Calculated properties

Crystal & Space group & System & Method & Remark & Result & experiment \\
\hline
PbBiFeHfO₆ & R3 & - & r2SCAN+U & - & site magnetic moment (max.) 4.02 μB; saturation magnetic polarisation J_s 0.00 T; ferromagnetic stabilization energy relative to the lowest competing magnetic order -11 meV per magnetic atom & - \\
InSn & P4/mmm & (001) surface & r2SCAN+rVV10 & - & surface energy per unit area 0.57 J/m² & - \\
intermetallic TaNbMn₂Co₄ & P4/mmm & - & DFT (PBEsol) & - & phonon-limited resistivity along the most conductive direction at room temperature 15.85 μΩ·cm; average phonon-limited current spin polarization -29 %; unsigned mean current spin polarisation with phonon scattering alone 29 %; largest phonon-limited transport spin polarisation along any direction 29 % & - \\
La₃MnON₄ & I4/mcm & - & r2SCAN+U & - & cell volume per atom 14.6 Å^3/atom & - \\
CaHf₂O₅ (calcium hafnium oxide) & P2₁2₁2₁ & spin-restricted & hybrid DFT (HSE06) & - & formation energy -3.43 eV atom⁻¹ & - \\
(211)-oriented intermetallic VRu₃ surface & Pm3̄m & - & DFT (PBEsol) & - & vacuum work function 4.56 eV & - \\
Mg4P6N12S & I-43m & - & DFT (r2SCAN) & - & mean linear thermal expansion coefficient at room temperature within the full quasi-harmonic approximation (r2SCAN) 2.7 10⁻⁶/K; absolute ratio of negative- to positive-Grüneisen mode contributions to thermal expansion at room temperature, calculated with r²SCAN 11 %; r2SCAN thermoelastic relaxation strength Δ at room temperature 1.53 parts per thousand & - \\
HfTi₃NbN₅ (hafnium titanium niobium nitride) & Cm & - & DFT (r2SCAN) & - & magnetic moment per atom 0.00 Bohr magnetons per atom & - \\
GaNbO4 & C2/m & - & DFT (r2SCAN) & - & K_0 188 GPa & - \\
BiInSnGeTe6 & P-3 & temperature: 300 & r2SCAN+rVV10 & - & r2SCAN Boltzmann-transport lattice thermal conductivity κ_l along the best-conducting direction at room temperature 1.83 W/(m K); isotopically pure average lattice thermal conductivity at room temperature (r2SCAN, BTE) 1.43 W/(m K); four-phonon scattering rate of heat-carrying phonons normalized to their total rate at room temperature (Boltzmann equation, r2SCAN functional) 7.3 %; cutoff MFP giving half of the total lattice thermal conductivity at room temperature by the BTE with the r2SCAN meta-GGA 43.0 nm; BTE-calculated LTC along the a axis at room temperature using r2SCAN 1.83 W/(m K); b-axis lattice thermal conductivity at room temperature from the Boltzmann transport equation with r2SCAN 1.83 W/(m K) & - \\
SrHfV2O8 & P-1 & - & r2SCAN+U & - & modulus of elasticity in shear 49 GPa; elastic modulus (E) 128 GPa & - \\
Y2Bi12O14(TeO3)4Te2S & Fmm2 & - & hybrid DFT (HSE06) & - & theoretical minimum vertical gap between the valence and conduction bands 2.01 eV & - \\
SnGeTe2 & R3m & temperature: 300 & r2SCAN+rVV10 & - & r2SCAN Boltzmann-transport lattice thermal conductivity κ_l along the best-conducting direction at room temperature 2.02 W/(m K); isotopically pure average lattice thermal conductivity at room temperature (r2SCAN, BTE) 1.83 W/(m K); four-phonon scattering rate of heat-carrying phonons normalized to their total rate at room temperature (Boltzmann equation, r2SCAN functional) 17.0 %; cutoff MFP giving half of the total lattice thermal conductivity at room temperature by the BTE with the r2SCAN meta-GGA 7.4 nm; BTE-calculated LTC along the a axis at room temperature using r2SCAN 2.02 W/(m K); b-axis lattice thermal conductivity at room temperature from the Boltzmann transport equation with r2SCAN 2.02 W/(m K) & - \\
InBr₃ (indium(III) bromide) & Pnna & temperature: 300 & Boltzmann equation in PET-MAD, on a structure that the potential relaxed and DFT didn't & - & ratio of coherences' conductivity κ_C to total lattice thermal conductivity at room temperature (Boltzmann equation, machine-learned force field) 15.32 %; fraction of the scattering of heat-carrying phonons arising from four-phonon (4ph) processes at room temperature in a Boltzmann transport calculation with a machine learning interatomic potential (MLIP) 11.9 %; mean free path above which phonons carry half of the heat at room temperature (Boltzmann transport, machine-learned potential) 16.8 nm; BTE-calculated a-axis lattice thermal conductivity κ_L at room temperature using a machine learning potential (MLP) 1.10 W/(m K); lattice thermal conductivity along the b axis at room temperature from the Boltzmann transport equation with a machine-learning potential 0.73 W/(m K); lattice thermal conductivity along [001] at room temperature obtained by solving the BTE with MLIP force constants 0.98 W/(m K) & - \\
Hf₄C₃Br₂ & P3̄m1 & - & DFT (r2SCAN) & - & ρ_calc 10.07 g/cm³; energy relative to competing phases 12 meV/atom; cohesive energy 6.89 eV atom⁻¹; D(E_F) 0.15 per eV per atom & - \\
scrutinyite (lead(IV) oxide) & - & - & r2SCAN+rVV10 & only rough, in a semimetal & E_p,mid/E_p,max of the three principal plasma energies 0.96 & - \\
Ti₆NbCN₆ & P6₃/mmc & - & DFT (r2SCAN) & - & magnetic moment per atom 0.00 Bohr magnetons per atom & - \\
2H-LiTaSe₂ & P6₃/mmc & temperature: 300, bands: hse06, carriers: holes, doping: 19 & strained cells' levels (r2SCAN, without spin-orbit coupling) & - & deformation potential constant for holes 3.5 eV & - \\
SrTcO3 & I4/mcm & - & r2SCAN with the gap of HSE06, with independent particles & - & k (film, λ = 365 nm) 1.53; thin-film refractive index (n) at λ = 365 nm 3.65 & - \\
K₄Zn₂Sn₁₂Ge₉ (potassium zinc tin germanide) & P4₂/mmc & (111)-oriented surface & DFT (r2SCAN) & may be polar & surface energy per unit area 0.61 J/m² & - \\
NiCu3Be4 & I4/mmm & - & DFT (r2SCAN) & - & cell volume per atom 9.3 Å^3/atom & - \\
(113)-oriented Li₄Pd₂GeTe surface & P4̄m2 & - & r2SCAN+rVV10 & - & vacuum work function 3.87 eV & - \\
ScIr3H & Pm-3m & - & DFT (r2SCAN) & - & K_0 261 GPa & - \\
Rb₂ZrAs₂ (rubidium zirconium arsenide) & P4̄m2 & - & HSE06 with spin-orbit coupling & - & theoretical bandgap energy 1.12 eV & - \\
K₃Ba₄AgHf₄Ta₄O₂₄ & P4̄3m & - & DFT (r2SCAN) & - & K_0 187 GPa & - \\
Sc2MgIr2Sb2 & P-4m2 & gap: HSE06 & r2SCAN with the gap of HSE06, with independent particles & - & thickness giving an optical density (OD) of 3 at a wavelength of 193 nm 38 nm; thin-film refractive index (n) at λ = 193 nm 1.97; k (film, λ = 193 nm) 2.74 & - \\
anti-bixbyite Mg₃Sb₂ & - & - & hybrid DFT (HSE06) & - & theoretical bandgap energy 1.78 eV & Mg3Sb2 (P-3m1): band gap 0.82 eV (0 K) \\
Co3Mn10N13 & C2/m & - & DFT (r2SCAN) & - & K_0 241 GPa & - \\
Hf₂CN & I4₁/amd & - & DFT (r2SCAN) & - & magnetic moment per atom 0.00 Bohr magnetons per atom & - \\
Cu₂ZnSiTeSe₃ & Cm & - & DFT (r2SCAN) & - & ρ_calc 5.42 g/cm³; energy relative to competing phases 30 meV/atom; cohesive energy 3.38 eV atom⁻¹ & - \\
Sr₂Pb₃Si₃O₁₁ & P6̄ & - & DFT (r2SCAN) & - & formation energy -2.62 eV atom⁻¹ & - \\
orthorhombic silver(I) thiocyanate & Pnnm & - & DFT (r2SCAN) & - & λ (r2SCAN, 0.05 holes/atom) 0.40; Allen–Dynes log-average phonon frequency (0.05 holes/atom, r2SCAN) 8.0 meV; anisotropic T_c at a doping of 0.05 holes per atom (r2SCAN) 0.4 K; r2SCAN superconducting transition temperature at a doping of 0.05 holes per atom 0.3 K & - \\